DFT results

Formula & Symmetry & Theory & DMC correction to the cohesive energy [eV/atom] \\
\hline
BrF$_{3}$ & Cmc2$_{1}$, #36 & diffusion Monte Carlo on cohesion (with LDA's fixed nodes, against r²SCAN+rVV10) & -0.26 \\